1. CsHgGeSe3 in C2/m: r²SCAN+rVV10 energy above hull 39 meV/atom, cohesive energy 2.93 eV/atom, density 5.56 g/cm³, formation energy with spin-orbit coupling -0.651 eV/atom
2. c-Si, pair made of a substitutional antimony dopant and a lattice vacancy (SbSi–VSi): HSE06 (remark: the host may rearrange around v_Si(-2)) binding energy (positive if they attract) (Fermi level at the conduction band's bottom) 1.67 eV
3. titanium iron ruthenium silicide (TiFeRuSi) in F-43m, arsenic incorporated on the silicon sublattice (AsSi): HSE06 transition level above valence band (+1/0) 0.84 eV, transition level below conduction band (+1/0) 0.54 eV
4. W3Se4S2 in P-6m2, F on S's site: HSE06 (remark: The perfect crystal gains by a distortion that a defect or a carrier set off in another calculation, so it is probably unstable at 0 K, and these numbers are for the undistorted form) transition level above valence band (+1/0) 0.25 eV, transition level below conduction band (+1/0) 0.83 eV